Computed values

- PdP2(100) surface [C2/c, no. 15], terminated by P over Pd, from the bulk band edges: r²SCAN electron affinity 4.81 eV
- Ba2Zn3As2O2(105) surface [I4/mmm, no. 139], terminated by a half layer of O over Zn, from the bulk band edges: HSE electron affinity 2.70 eV
- CoPSe(100) surface [Pbca, no. 61], terminated by PSe over Co, from the bulk band edges: r²SCAN electron affinity 4.60 eV
- CuNb3O8(10-1) surface [P2_1/c, no. 14], terminated by 4 O over Nb, from the bulk band edges: HSE electron affinity 4.46 eV
- MgZnTeSe(10-14) surface [R3m, no. 160], terminated by Mg over TeSe, from the bulk band edges: r2SCAN+rVV10 electron affinity 3.33 eV
- CsYP2O7 [P21/c], (001) surface, ending in O over O and Cs, from the bulk band edges: HSE electron affinity 1.23 eV
- TiGe2O6 [C2/c], (100) surface, ending in O over Ti, from the bulk band edges: r²SCAN electron affinity 4.66 eV
- SrBeF4(001) surface [P2_1/c, no. 14], terminated by F over F, Sr and BeF, from the bulk band edges: HSE electron affinity 0.41 eV
- LaCuOS(100) surface [P4/nmm, no. 129], terminated by LaCuOS over LaCuOS, from the bulk band edges: HSE electron affinity 1.44 eV
- V2SiO4(110) surface [Pnma, no. 62], terminated by 2 O over SiO, O, V and 2 V, from the bulk band edges: r2SCAN+U electron affinity 2.56 eV
- Zn3TeS2(33-1) surface [Cc, no. 9], terminated by Zn2TeS2 over Zn, from the bulk band edges: r²SCAN electron affinity 3.73 eV
- In3AlO6 [R-3], (11-20) surface, ending in half a plane of O over O and 2 In, from the bulk band edges: r²SCAN electron affinity 4.50 eV
- Ca10V3O12(PO4)3F2(10-11) surface [P-6, no. 174], terminated by O over a half layer of Ca, O, O and CaVO, from the bulk band edges: r²SCAN electron affinity 2.50 eV
- InGa7N8(021) surface [Cm, no. 8], terminated by Ga4N3 over N, from the bulk band edges: r²SCAN electron affinity 4.13 eV
- BaZrN2(001) surface [P4/nmm, no. 129], terminated by Ba over N, from the bulk band edges: r²SCAN electron affinity 0.73 eV
- inverse spinel Zn2SnO4(001) surface [Imma, no. 74], terminated by Sn2O4 over Zn, from the bulk band edges: HSE electron affinity 3.82 eV [measured: Zn2SnO4 (Fd-3m): electron affinity = 4.33 eV]
- WO3(001) surface [P2_12_12_1, no. 19], terminated by O over WO2, from the bulk band edges: r²SCAN electron affinity 6.07 eV [measured: WO3 (P21/c): electron affinity = 6.4 eV]
- half-Heusler TiPtSn [F-43m], (100) surface, ending in TiSn over Pt, from the bulk band edges: HSE electron affinity 3.46 eV
- TlCrO3(100) surface [Pnma, no. 62], terminated by 2 O over TlO, from the bulk band edges: HSE electron affinity 5.24 eV
- AgTeO2(NO3) [Pbcn, no. 60], (120) face, terminated by a half layer of Ag2O4 over O, O, Te, O, N, N, O, Te, O, O, Ag2O4 and O, from the bulk band edges: r²SCAN electron affinity 3.67 eV
- Ca2Fe7O11(110) surface [C2/m, no. 12], terminated by O over FeO (out of FeO2) and O, from the bulk band edges: HSE electron affinity 3.86 eV
- LaInTeO6(0001) surface [P312, no. 149], terminated by a half layer of La over 3 O, from the bulk band edges: HSE electron affinity 1.41 eV
- La2Te4O11(201) surface [C2/c, no. 15], terminated by O over Te, from the bulk band edges: HSE electron affinity 2.12 eV
- SrRuTaO6(10-11) surface [P312, no. 149], terminated by 2 O over Ta, from the bulk band edges: r²SCAN electron affinity 5.05 eV